First-principles data

At the r2SCAN level, the (0001) K5CuSb2 surface in R-3m (remark: may be polar) shows a specific surface energy of 0.3 J m-2.
At the r2SCAN level, the (010) Zr3TaN2 surface in Cmcm shows an electron work function of 3.6 eV.